DFT results

crystal	symmetry	method	remark	result
AgCuHgSnS4	I-4, No. 82	DFT-r2SCAN	without LO-TO splitting	ω_max(Γ) 334 1/cm
Ba2SrCa7Mg2	I4mm, No. 107	PET-OMat-S (machine-learned potential)	-	E_f 0.0 eV atom⁻¹